Task: estimate the r2SCAN+rVV10 result for the etch step Cl2(g) → 2 Cl (each on 3 W) (Cl2 breaking its Cl-Cl bond) on bare W(110) surface (1.13 nm² cell) (remark: not checked against measurements).
Answer: reaction energy from the separated reactants to the product -6.22 eV